Calculated properties

crystal & symmetry & case & theory & remark & top zone-centre optical mode [1/cm] \\
\hline
wurtzite CdSe & P63mc & -1% biaxial strain in the (10-10) plane & PBEsol & without LO-TO splitting & 187 \\
FeRh$_2$Sb & I4/mmm & - & PBEsol & without LO-TO splitting & 218 \\
ZnTl2SnAs4 & I-42m & - & r2SCAN & without LO-TO splitting & 216 \\
NaLaSn2O6 & R3 & - & r2SCAN & doubtful; without LO-TO splitting & 760 \\